DFT results

Within r2SCAN, hexagonal BaTcO₃ is found to have a computed gap's slope with the logarithm of the volume of 3.81 eV, a gap's slope with pressure of -27.1 meV per GPa, a computed least direct gap's slope with the logarithm of the volume of 2.41 eV and a growth of the moments for 1% more volume of 1.08 %. Within r2SCAN+rVV10, LiCaN [Pnma] is found to have a computed gap's slope with the logarithm of the volume of -3.78 eV, a gap's slope with pressure of 49.4 meV per GPa and a computed least direct gap's slope with the logarithm of the volume of -3.78 eV. PbGa₂O₄ [Ama2] was studied in r2SCAN, where its computed gap's slope with the logarithm of the volume equals 2.18 eV, its gap's slope with pressure equals -32.8 meV per GPa and its computed least direct gap's slope with the logarithm of the volume equals 2.01 eV. Within r2SCAN+U, 2H-SrNiO₃ is found to have a computed gap's slope with the logarithm of the volume of -0.18 eV, a gap's slope with pressure of 1.7 meV per GPa and a computed least direct gap's slope with the logarithm of the volume of 0.15 eV. NbBO4 [I41/amd] was studied in r2SCAN, where its computed gap's slope with the logarithm of the volume equals -6.40 eV, its gap's slope with pressure equals 23.4 meV per GPa and its computed least direct gap's slope with the logarithm of the volume equals -6.05 eV. ScAl₂CON [R3m] was studied in r2SCAN, where its computed gap's slope with the logarithm of the volume equals -0.13 eV, its gap's slope with pressure equals 0.7 meV per GPa and its computed least direct gap's slope with the logarithm of the volume equals -3.80 eV.